PBEsol on HSE06 geometries gives Si-site vanadium adjacent to Si-site B in 4H-silicon carbide (4H polytype, charge -1, spin 1/2, on the hexagonal site of Si and the quasi-cubic site of Si, about C1 symmetry, nucleus: Si with 4 C at 1.87 to 1.90 Å, 3.2 Å from the atom with the most spin) (remark: the isotropic part lacks core polarization) an isotropic hyperfine constant a(²⁹Si) of -37.5 MHz and a ²⁹Si dipolar hyperfine coupling T (A∥ = a<sub>iso</sub> + 2T) of -1.94 MHz.
DFT-HSE06 gives a S substitutional adjacent to an In substitutional (S<sub>Si</sub>–In<sub>Si</sub>) in diamond cubic silicon (Fd-3m, cubic) (charge 0, spin 1/2, about C3v symmetry, nucleus: Si with 4 Si at 2.35 to 2.36 Å, 3.86 Å from the atom with the most spin, mean of 3 alike) (remark: probably depends on the cell's size; the isotropic part lacks core polarization) an isotropic hyperfine constant a(²⁹Si) of -13.4 MHz and a ²⁹Si dipolar hyperfine coupling T (A∥ = a<sub>iso</sub> + 2T) of -0.65 MHz.